{"formula": "amorphous multicomponent oxide with In, Ga and Zn cations in a mole ratio of 3:2:1", "case": "In atom (bonded to 6 O; to 5 O without the defect; 2.59 Å from the defect) at interstitial H (charge -1; as a hydroxyl; nearest metals In at 2.5 Å, In at 2.6 Å, Ga at 2.6 Å, In at 2.6 Å and In at 2.8 Å)", "xc": "LAK on r2SCAN geometries", "remark": "such values missed their lab check, which had only other elements; a learned potential made the glass; it may ionize in a larger cell; metals trap two of the electrons, and in HSE06 such forms are almost never as stable as charge +1", "quadrupole coupling C_Q of ¹¹⁵In [MHz]": 215}
{"formula": "amorphous In2O3 (a-In2O3)", "case": "In atom (neighbours O at 2.13, 2.18, 2.20, 2.25 and 2.29 Å; H at 1.89 Å; nearest metal In at 3.21 Å; 1.89 Å from the defect) at an O vacancy holding one H (charge +1; as H on metal; the missing O was bonded to 4 In; nearest metals In at 2.3 Å, In at 2.4 Å, In at 2.5 Å, In at 2.6 Å and In at 3.5 Å)", "xc": "LAK on r2SCAN geometries", "remark": "such values missed their lab check, which had only other elements; a learned potential made the glass", "quadrupole coupling C_Q of ¹¹⁵In [MHz]": 163, "field-gradient asymmetry η": 0.09}
{"formula": "amorphous indium-gallium oxide (2:1 In:Ga)", "case": "In atom (bonded to 6 O; 3.62 Å from the defect) at an O vacancy holding one H (charge +1; as H on metal; the missing O was bonded to 4 In; nearest metals In at 2.2 Å, In at 2.2 Å, In at 2.4 Å, In at 2.6 Å and In at 3.6 Å)", "xc": "LAK on r2SCAN geometries", "remark": "such values missed their lab check, which had only other elements; a learned potential made the glass", "quadrupole coupling C_Q of ¹¹⁵In [MHz]": -158}
{"formula": "amorphous indium-zinc oxide (1:1 In:Zn)", "case": "In atom (bonded to 5 O; 2.51 Å from the defect) at an O vacancy with one H 4.2 Å away (charge +1; as H on metal; the missing O was bonded to 3 In and 1 Zn; the metals nearest to the vacant site are In at 2.0 Å, In at 2.3 Å, In at 2.5 Å, Zn at 2.6 Å and Zn at 2.6 Å)", "xc": "HSE06 on r2SCAN geometries", "remark": "such values missed their lab check, which had only other elements; a learned potential made the glass", "quadrupole coupling C_Q of ¹¹⁵In [MHz]": 207}
{"formula": "amorphous In-Ga oxide (In:Ga = 1:1)", "case": "In atom (bonded to 6 O; to 5 O without the defect; 2.53 Å from the defect) at interstitial H (charge -1; as a hydroxyl; nearest metals In at 2.5 Å, In at 2.5 Å, In at 2.6 Å, In at 2.8 Å and Ga at 3.0 Å)", "xc": "HSE06 on r2SCAN geometries", "remark": "such values missed their lab check, which had only other elements; a learned potential made the glass; metals trap two of the electrons, and in HSE06 such forms are almost never as stable as charge +1; includes a lasting rearrangement of the glass", "quadrupole coupling C_Q of ¹¹⁵In [MHz]": 251}
{"formula": "amorphous In-Ga oxide (In:Ga = 3:1)", "case": "In atom (bonded to 6 O; 3.48 Å from the defect) at an O vacancy holding one H (charge -1; as H on metal; the missing O was bonded to 2 In and 2 Ga; nearest metals Ga at 1.8 Å, In at 2.3 Å, In at 2.6 Å, Ga at 3.4 Å and Ga at 3.5 Å)", "xc": "r²SCAN", "remark": "such values missed their lab check, which had only other elements; a learned potential made the glass; the structure isn't a minimum in HSE06; it may ionize in a larger cell; metals trap two of the electrons, and in HSE06 such forms are almost never as stable as charge +1; includes a lasting rearrangement of the glass", "quadrupole coupling C_Q of ¹¹⁵In [MHz]": 68, "field-gradient asymmetry η": 0.89}
{"formula": "amorphous multicomponent oxide with In, Ga and Zn cations in a mole ratio of 3:1:2", "case": "In atom (bonded to 5 O; to 6 O without the defect; 2.46 Å from the defect) at an O vacancy (charge +2; the missing O was bonded to 4 In; nearest metals In at 2.3 Å, In at 2.4 Å, In at 2.5 Å, In at 2.6 Å and Ga at 3.5 Å)", "xc": "HSE06 on r2SCAN geometries", "remark": "such values missed their lab check, which had only other elements; a learned potential made the glass; the sign means little, as η is near 1", "quadrupole coupling C_Q of ¹¹⁵In [MHz]": -133}
{"formula": "amorphous indium-zinc oxide (1:2 In:Zn)", "case": "In atom (bonded to 5 O at 2.06 to 2.30 Å), defect-free, quenched sample 4", "xc": "r2SCAN with semicore states", "remark": "such values missed their lab check, which had only other elements; a learned potential made the glass", "quadrupole coupling C_Q of ¹¹⁵In [MHz]": 182}
{"formula": "amorphous multicomponent oxide with In, Ga and Zn cations in a mole ratio of 2:3:1", "case": "In atom (bonded to 6 O; to 5 O without the defect; 2.71 Å from the defect) at interstitial H (charge +1; as a hydroxyl; nearest metals Ga at 2.6 Å, Zn at 2.6 Å, In at 2.7 Å, In at 2.7 Å and In at 2.7 Å)", "xc": "HSE06 on r2SCAN geometries", "remark": "such values missed their lab check, which had only other elements; a learned potential made the glass; the structure isn't a minimum in HSE06; includes a lasting rearrangement of the glass", "quadrupole coupling C_Q of ¹¹⁵In [MHz]": -176}
{"formula": "amorphous indium-zinc oxide (2:1 In:Zn)", "case": "In atom (bonded to 5 O at 2.08 to 2.29 Å), defect-free, quenched sample 4", "xc": "r2SCAN with semicore states", "remark": "such values missed their lab check, which had only other elements; a learned potential made the glass", "quadrupole coupling C_Q of ¹¹⁵In [MHz]": -301}
{"formula": "amorphous multicomponent oxide with In, Ga and Zn cations in a mole ratio of 2:1:3", "case": "In atom (bonded to 5 O; 2.32 Å from the defect) at interstitial H (charge -1; as a hydroxyl; nearest metals In at 2.3 Å, In at 2.5 Å, Zn at 2.5 Å, Zn at 2.6 Å and Zn at 2.7 Å)", "xc": "LAK on r2SCAN geometries", "remark": "such values missed their lab check, which had only other elements; a learned potential made the glass; metals trap two of the electrons, and in HSE06 such forms are almost never as stable as charge +1", "quadrupole coupling C_Q of ¹¹⁵In [MHz]": 125}
{"formula": "amorphous multicomponent oxide with In, Ga and Zn cations in a mole ratio of 5:1:6", "case": "In atom (neighbours O at 2.04, 2.04, 2.06 and 2.06 Å; nearest metal Ga at 3.16 Å; 2.24 Å from the defect) at an O vacancy (charge +2; the missing O was bonded to 2 In and 2 Zn; nearest metals Zn at 2.2 Å, In at 2.2 Å, Zn at 2.6 Å, In at 2.6 Å and Ga at 3.3 Å)", "xc": "r²SCAN", "remark": "such values missed their lab check, which had only other elements; a learned potential made the glass", "quadrupole coupling C_Q of ¹¹⁵In [MHz]": -73, "field-gradient asymmetry η": 0.26}
{"formula": "amorphous multicomponent oxide with In, Ga and Zn cations in a mole ratio of 1:1:4", "case": "In atom (bonded to 6 O; 3.90 Å from the defect) at interstitial H (charge -1; as H on metal; nearest metals Zn at 1.6 Å, Zn at 1.7 Å, Ga at 3.0 Å, Ga at 3.1 Å and Zn at 3.6 Å)", "xc": "HSE06 on r2SCAN geometries", "remark": "such values missed their lab check, which had only other elements; a learned potential made the glass; usually not the lowest form at this charge; the sign means little, as η is near 1", "quadrupole coupling C_Q of ¹¹⁵In [MHz]": -240}
{"formula": "amorphous multicomponent oxide with In, Ga and Zn cations in a mole ratio of 3:1:1", "case": "In atom (bonded to 5 O; 3.36 Å from the defect) at interstitial H (charge -1; as a hydroxyl; nearest metals Ga at 2.4 Å, Ga at 2.4 Å, In at 3.0 Å, In at 3.0 Å and Zn at 3.3 Å)", "xc": "r²SCAN", "remark": "such values missed their lab check, which had only other elements; a learned potential made the glass; metals trap two of the electrons, and in HSE06 such forms are almost never as stable as charge +1; includes a lasting rearrangement of the glass", "quadrupole coupling C_Q of ¹¹⁵In [MHz]": 122, "field-gradient asymmetry η": 0.88}
{"formula": "amorphous multicomponent oxide with In, Ga and Zn cations in a mole ratio of 1:1:2", "case": "In atom (bonded to 6 O; 3.82 Å from the defect) at an O vacancy (charge +2; the missing O was bonded to 1 In and 2 Ga; nearest metals Ga at 1.8 Å, In at 2.4 Å, Ga at 2.7 Å, Ga at 3.2 Å and In at 3.6 Å)", "xc": "LAK on r2SCAN geometries", "remark": "such values missed their lab check, which had only other elements; a learned potential made the glass", "quadrupole coupling C_Q of ¹¹⁵In [MHz]": 113}
{"formula": "amorphous In-Zn oxide (In:Zn = 1:5)", "case": "In atom (bonded to 5 O at 2.06 to 2.26 Å), defect-free, quenched sample 4", "xc": "r2SCAN with semicore states", "remark": "such values missed their lab check, which had only other elements; a learned potential made the glass", "quadrupole coupling C_Q of ¹¹⁵In [MHz]": 134}
{"formula": "amorphous In-Zn oxide (In:Zn = 5:1)", "case": "In atom (bonded to 5 O; 2.87 Å from the defect) at two interstitial H from a split H2 (charge 0; as one H on metal and a hydroxyl; the metals nearest to either H are In at 1.8 Å, Zn at 2.3 Å, Zn at 2.4 Å, In at 2.8 Å and In at 2.8 Å)", "xc": "HSE06 on r2SCAN geometries", "remark": "such values missed their lab check, which had only other elements; a learned potential made the glass", "quadrupole coupling C_Q of ¹¹⁵In [MHz]": -335}
{"formula": "amorphous multicomponent oxide with In, Ga and Zn cations in a mole ratio of 1:2:1", "case": "In atom (bonded to 6 O at 2.09 to 2.36 Å), defect-free, quenched sample 5", "xc": "r2SCAN with semicore states", "remark": "such values missed their lab check, which had only other elements; a learned potential made the glass", "quadrupole coupling C_Q of ¹¹⁵In [MHz]": 258}
{"formula": "amorphous multicomponent oxide with In, Ga and Zn cations in a mole ratio of 10:1:1", "case": "In atom (bonded to 6 O; 3.69 Å from the defect) at an O vacancy with one H 3.1 Å away (charge -1; as H on metal; the missing O was bonded to 4 In; the metals nearest to the vacant site are In at 1.7 Å, In at 1.9 Å, In at 2.2 Å, In at 3.1 Å and In at 3.7 Å)", "xc": "HSE06 on r2SCAN geometries", "remark": "such values missed their lab check, which had only other elements; a learned potential made the glass; it may ionize in a larger cell; metals trap two of the electrons, and in HSE06 such forms are almost never as stable as charge +1", "quadrupole coupling C_Q of ¹¹⁵In [MHz]": 84}
{"formula": "amorphous indium-gallium oxide (1:2 In:Ga)", "case": "In atom (bonded to 4 O and 1 H; to 5 O without the defect; 1.95 Å from the defect) at interstitial H (charge -1; as H on metal; nearest metals Ga at 1.8 Å, In at 2.0 Å, In at 2.7 Å, Ga at 3.2 Å and In at 3.4 Å)", "xc": "r²SCAN", "remark": "such values missed their lab check, which had only other elements; a learned potential made the glass; usually not the lowest form at this charge", "quadrupole coupling C_Q of ¹¹⁵In [MHz]": 140, "field-gradient asymmetry η": 0.49}
{"formula": "amorphous In-Ga-Zn oxide (In:Ga:Zn = 1:4:1)", "case": "In atom (bonded to 6 O; 2.52 Å from the defect) at interstitial H (charge -1; as a hydroxyl; nearest metals Zn at 2.3 Å, Ga at 2.3 Å, In at 2.5 Å, Ga at 2.8 Å and Ga at 3.0 Å)", "xc": "HSE06 on r2SCAN geometries", "remark": "such values missed their lab check, which had only other elements; a learned potential made the glass; metals trap two of the electrons, and in HSE06 such forms are almost never as stable as charge +1", "quadrupole coupling C_Q of ¹¹⁵In [MHz]": 200}
{"formula": "low-density a-InGaZnO4 model with ρ = 5.24 g·cm⁻³", "case": "In atom (bonded to 5 O; 3.83 Å from the defect) at an O vacancy with one H 2.1 Å away (charge -1; as H on metal; the missing O was bonded to 2 Ga and 1 Zn; the metals nearest to the vacant site are Ga at 1.4 Å, Ga at 1.4 Å, Zn at 1.9 Å, Ga at 3.8 Å and In at 3.8 Å)", "xc": "HSE06 on r2SCAN geometries", "remark": "such values missed their lab check, which had only other elements; a learned potential made the glass; metals trap two of the electrons, and in HSE06 such forms are almost never as stable as charge +1", "quadrupole coupling C_Q of ¹¹⁵In [MHz]": 272}